DFT results

| Crystal | Space group | System | Functional | Remark | Result | experiment |
|---|---|---|---|---|---|---|
| the reaction WO(C2H5)Cl3* → WO(C2H4)Cl3* + H* on W(110) | - | - | harmonic transition-state theory on rev-vdW-DF2 | this method missed its lab check on barriers; a bond is so stretched that an adsorbate may be little more than its pieces | log10 of the backward rate constant in s⁻¹ (300 °C, per site at unit coverages) -0.3 | - |
| the reaction CH2C(O)CH2O* + O* → CH2C(O)CHO* + OH* on Cu(111) | - | - | harmonic transition-state theory on optB88-vdW//rev-vdW-DF2 | the same calculation in rev-vdW-DF2 missed its lab check on barriers | log10 of the forward rate constant in s⁻¹ (200 °C, per site at unit coverages) 2.4; log10 of the forward rate constant in s⁻¹ (300 °C, per site at unit coverages) 4.3; log10 of the forward rate constant in s⁻¹ (400 °C, per site at unit coverages) 5.6; log10 of the backward rate constant in s⁻¹ (300 °C, per site at unit coverages) 1.0 | - |
| amorphous In-Zn-O with In:Zn = 1:5 | - | O atom (neighbours Zn at 1.96 Å (which has 4 O), Zn at 1.97 Å (4 O), Zn at 2.08 Å (4 O), Zn at 2.18 Å (3 O); 2.72 Å from the defect) at an O vacancy (charge 0; the missing O was bonded to 4 Zn; nearest metals Zn at 1.4 Å, Zn at 1.7 Å, Zn at 2.1 Å, Zn at 2.5 Å and Zn at 3.6 Å) | r2SCAN meta-GGA | such values missed their lab check; a learned potential made the glass | quadrupole coupling C_Q of ¹⁷O -1.74 MHz; field-gradient asymmetry η 0.77 | - |
| amorphous MoO3 with 4.1 × 10¹⁴ OH/cm² (model of Mo native oxide) | - | reaction O-H* + Hf(OtBu)4 → O-Hf(OtBu)3* + tBuOH (Hf(OtBu)4 = tetrakis(tert-butoxo)hafnium), 1.46 nm² supercell | r2SCAN+rVV10 | not checked against measurements; a structure isn't fully relaxed; one patch of a glass that a learned potential made | reaction energy (from the separated reactants to the separated products) -1.26 eV | - |
| reactant complex of the gas-phase ligand exchange Rh(acac)3 + AlH3 → RhH(acac)2 + AlH2(acac) | - | singlet; acac: acetylacetonate | ωB97X-D3(BJ) | - | Al-O distance (bond that the reaction forms) 1.98 Å; Al-O Mayer bond order (bond that the reaction forms) 0.43 | - |
| one Ir adatom on Ir(111) with substitutional Ni at x = 0.25 in the first atomic layer | - | - | RPBE | not checked against measurements; the added element's arrangement is assumed | hopping diffusion barrier in the easiest direction 0.713 eV; barrier for exchange with a surface atom 1.357 eV | - |
| Ag | - | - | RPBE | - | lattice constant a 4.2114 Å | a = 4.08 Å |
| low-density amorphous InGaZnO4 (4.75 g/cm³) | - | O atom (bonded to 4 In at 2.05 to 2.52 Å), defect-free, melt-quenched sample 1 | LAK on r2SCAN geometries | such values missed their lab check; a learned potential made the glass; the sign means little, as η is near 1 | quadrupole coupling C_Q of ¹⁷O -1.85 MHz | - |
| gaseous Ir(acac) | - | name: (acetylacetonato)iridium | B2GP-PLYP-D3(BJ)//ωB97X-D3(BJ) | not checked against measurements; a ground state's spin is unsure; not a one-electron transition, so may not be a spectrum's first strong band | anion vertical detachment energy 1.41 eV | - |
| tungstenite (WS2) | P63/mmc | Cl–vacancy complex (Cl_S–V_S), 2H polytype, at the measured lattice, charge -1, atom: W with 4 S at 2.37 to 2.39 Å and 1 Cl at 2.43 Å, 2.4 Å from the defect | r2SCAN ΔSCF | such values missed their lab check, which had only other elements | core-level W 4f binding-energy shift (relative to the perfect crystal) -1.09 eV; initial-state part of the W 4f shift (relative to the perfect crystal) -0.95 eV; final-state (screening) part of the W 4f shift (relative to the perfect crystal) -0.14 eV | - |
| exchange reaction MoOF4(g) + Si2H6(g) → MoH(O)F3(g) + SiH3SiH2F(g) | - | - | PW6B95-D3(BJ)//ωB97X-D3(BJ) | not checked against measurements | reaction enthalpy at 298 K -5.1 kJ/mol | - |
| gaseous HfCp(NH2) | - | name: amido(cyclopentadienyl)hafnium | ωB97X-D3(BJ) | - | shortest Hf-C distance (center to ligand) 2.526 Å; longest Hf-C distance (center to ligand) 2.554 Å; Hf-N distance 2.032 Å; Cp-Hf-N angle 179 degrees | - |
| amorphous SiO2 film surface with an areal OH density of 4.1/nm² | - | dichlorobis(cyclopentadienyl)hafnium adsorbed, 1.45 nm² supercell | ωB97M-V//r2SCAN+rVV10 | not checked against measurements; one patch of a glass that a learned potential made; the reference surface relaxed to a lower form; the slab has a lower form | molecular adsorption energy (negative if bound) -1.39 eV | - |
| gas-phase reaction Ta(NtBu)Cl3 → Ta(NtBu)Cl2 + Cl | - | - | PBE0-D3(BJ) | - | Ta-Cl distance to the leaving ligand in the reactant 2.286 Å; total Wiberg-Mayer bond order to the leaving ligand 0.95; relaxed force constant of the bond that breaks 266 N/m; Bader charge on the leaving ligand in the reactant -0.59 e; electronic dissociation energy to unrelaxed fragments 507 kJ/mol | - |
| Mo(110) surface with a 1/2 ML (2×1) oxygen overlayer in threefold sites | - | surface O atom (bonded to 2 Mo, and to Si of the adsorbate; 0.5 Å above the adsorbate-free surface's top heavy atom) beside reacted Si(OEt)4 (split into C6H15O3Si (on Mo and O) and C2H5O (on Mo)), areal coverage of 0.89 per square nanometer | r2SCAN+rVV10 | other products may be lower | shortest bond length O-Mo 2.12 Å; longest bond length O-Mo 2.13 Å; bond length O-Si (to the adsorbate) 1.62 Å | - |
| SiH2Cl2 adsorbed on clean Ge(100)-(2×2), primitive cell, buckled dimers | - | not dissociated, surface concentration 0.78E14 cm-2 | r2SCAN+rVV10 | this method missed its lab check; at best metastable, as a reacted form is lower in r2SCAN+rVV10 | adsorption energy (negative if bound) -0.44 eV | - |
| the gas-phase dissociative ionization e⁻ + Rh(NO) → Rh⁺ + NO + 2 e⁻ | - | - | ωB97M-V//ωB97X-D3(BJ) | not checked against measurements; unsure, as CCSD(T) disagrees; an atom's spin-orbit lowering may be too small | thermochemical threshold energy at 0 K 9.36 eV | - |
| hydroxylated anatase TiO2(001), with 4.7 terminal OH per nm² | - | O atom (in C6H15O3Ti; bonded to C and Ti, and to Ti of the surface) of the adsorbed product of the step O-Ti(OiPr)3* + H2O → O-Ti(OH)(OiPr)2* + iPrOH (earlier: Ti(OiPr)4 binds at O-H and loses OiPr as iPrOH), coverage 0.78 per nm² | r2SCAN ΔSCF on r2SCAN+rVV10 geometries | its lab check passed, but had no case like this; the real surface's full reconstruction is left out; the product may have lower forms | core-level O 1s binding energy (from the vacuum level of the adsorbate-free surface, calibrated to one measured line) 536.74 eV; core-level O 1s binding-energy shift (relative to the substrate's own line) 1.09 eV; initial-state part of the O 1s shift (relative to the substrate's own line) 0.32 eV; final-state (screening) part of the O 1s shift (relative to the substrate's own line) 0.77 eV | - |
| Mg and Nb co-doped wurtzite GaN (16.7% and 8.33% of cation sites, respectively) | - | σ = 0, Ga36Mg8Nb4N48 SQS (one configuration), lowest path found for P reversal of 48 f.u., no constraint on the path | HSE06 on r2SCAN+rVV10 geometries | - | theoretical band gap (at the transition state) 2.40 eV | - |
| CsCl-type AgCd | - | - | DFT (PBEsol) | not checked against measurements; the lattice has imaginary phonons at 295 K in one or more functionals | ballistic conductance per area (across the (001) plane) 0.847 ×10¹⁵ S/m²; ballistic conductance per area (across the (110) plane) 0.820 ×10¹⁵ S/m²; ballistic conductance per area (across the (111) plane) 0.869 ×10¹⁵ S/m²; ballistic conductance per area (mean over all planes) 0.842 ×10¹⁵ S/m² | - |
| pristine (100) surface of TiN | - | reaction Hthd → C11H19O2* + H* (by C-H scission, with the H going to the surface's N; Hthd = 2,2,6,6-tetramethyl-3,5-heptanedione (enol)), 1.78 nm² supercell, gas pressure 10 Pa | transition-state theory on rev-vdW-DF2//r2SCAN+rVV10 | this method missed its lab check on sticking probabilities; with estimated vibrations | log10 of the rate constant of the reaction from the adsorbed state in s⁻¹ (250 °C) -3.6 | - |
| Rh(cod)Cp adsorbed on Rh(111) | - | cod: 1,5-cyclooctadiene | rev-vdW-DF2 | - | zero-point energy change on adsorption -0.06 eV; net Bader charge on the adsorbate 0.15 e; work function change on adsorption (one adsorbate per 1.57 nm²) -1.59 eV; highest harmonic wavenumber of the adsorbate 3101 cm-1 | - |
| amorphous In-Zn oxide (In:Zn = 1:1) | - | metal atom (of those within 4 Å) whose 1s level changes most at interstitial H (charge +1) | LAK ΔSCF on r2SCAN geometries | not checked against measurements; a learned potential made the glass; most sites include a lasting rearrangement of the glass | scatter (1σ) of the core-level In 3d binding-energy shift (over 8 sites where that is In) 0.14 eV | - |
| diamond cubic Si | Fd-3m | N on Si's site next to a vacancy of Si, net spin 0 μB at charge +1 and 1 μB at charge 0 | r2SCAN meta-GGA | this method missed its lab check | transition level above valence band (+1/0) 0.05 eV; transition level below conduction band (+1/0) 0.72 eV | - |